Calculated properties

tetragonal Ni3Ga [I4/mmm, #139]
functional: CHGNet 0.3.0 (machine-learned potential)
remark: doubtful: it relaxed to a cell whose proportions differ from the given one's by over 8%
Voigt–Reuss–Hill shear modulus: 32.28 GPa
Young's modulus (Voigt–Reuss–Hill average): 91.18 GPa
single-crystal elastic constant C11: 195.4 GPa
single-crystal elastic constant C12: 161.6 GPa
single-crystal elastic constant C13: 164.3 GPa
single-crystal elastic constant C33: 190.5 GPa

cubic Sc3GeN [Pm-3m, #221]
functional: DFT (LDA)
V/N: 15.6 A^3/atom

orthorhombic NbIr2Co [Amm2, #38]
functional: DFT (LDA)
remark: doubtful: it includes the strain energy of another functional's geometry
E_f: -0.49 eV atom⁻¹

monoclinic K2CaMn2Te4 [Cm, #8]
functional: DFT (PBEsol)
magnetic moment per atom: 0.00 μ_B/atom

tetragonal CoPt2 [I4/mmm, #139], cell parameters taken from CoCu2
functional: DFT (PBEsol)
calculated energy gap: 0.00 eV

YHf2N3 [I4/mmm]
functional: AM05
average DOS within approximately ±0.2 eV of the Fermi level: 0.235 states/eV per atom

orthorhombic MgHg3S2Se2 [Fmm2, #42], cell parameters taken from MgCd3S2Se2
functional: TASK
calculated energy gap: 1.30 eV

TiMo3Si8 [Pm]
functional: DFT (PBEsol)
average DOS within approximately ±0.4 eV of the Fermi level: 0.349 states/eV per atom